Compound & Space group & System & Method & Remark & Result \\
\hline
ordered In0.25Ga0.75Se0.875S0.125 & Cm & isolated sheet, 2 layers thick & PBEsol+D3(BJ) & - & calculated minimum direct band gap 1.458 eV \\
ScY4Sb5 & - & slab cut parallel to the (100) plane, roughly 14 Å in thickness, a {310} face of the cubic parent, outermost yttrium substituted with lanthanum & HSE06 & - & vacuum work function 3.62 eV \\
NiZr3Hf3Sb2 & P31m & neutral zirconium antisite on the hafnium site, 27-atom supercell, referenced to the pure elements & r2SCAN & - & energy of formation -0.03 eV \\
Cd3ZnS4 & Cc & neutral S vacancy (site 2 of 4), 32-atom cell, from the pure elements & r2SCAN & - & energy of formation 2.97 eV \\
SrCaAuAl & Amm2 & (110) surface, 6.2 Å film & PBEsol & - & vacuum work function 3.12 eV \\
YB6 & Pm-3m & Mg substituting for Y, 1 in 8 & PET-OMat-S (machine-learned potential) & - & energy of substitution 2.63 eV \\
Mg7Al & I4/mmm & neutral Mg vacancy (next to 12 Mg), 40-atom cell & PBEsol & - & DOS within ~0.4 eV of EF 0.456 states/eV per atom \\
CrIr3 & Pm-3m & (111) surface, 6.5 Å film & PBEsol & doubtful & DOS within ~0.2 eV of EF 1.105 states/eV per atom; highest spin moment of any atom 1.890 Bohr magnetons \\
SrCa2Zn2 & I4/mmm & Ni substituting for Zn, 25% Ni & r2SCAN & - & lattice constant a 4.892 angstrom; lattice parameter c 12.66 angstrom; mean nearest-neighbor distance dNN of the dopant site 2.402 angstrom; atomic volume change ΔΩ/Ω0 -4.361 % \\
YCa8 & I4/mmm & neutral oxygen in an interstitial position, supercell of 27 atoms, under calcium-rich conditions & SevenNet-l3i5 (machine-learned potential) & - & energy of formation -5.27 eV \\
PdNbHf (100) surface & P4/nmm & 6.8 Å thick & LDA & - & vacuum work function 3.41 eV \\
Nb2HfC3 (10-10) surface & P-3m1 & 8.3 Å thick & MACE-MPA-0 (machine-learned potential) & - & E_surf 3.11 J/m² \\